Simulation summary

Crystal; Method; Remark; Minimum energy thermochemically required for the reaction at 0 K [eV]
gas-phase dissociative ionization e⁻ + YH(NHMe)2 → Y(NHMe)2 + H⁺ + 2 e⁻; PBE0-D3(BJ)//ωB97X-D3(BJ); not checked against measurements; 16.52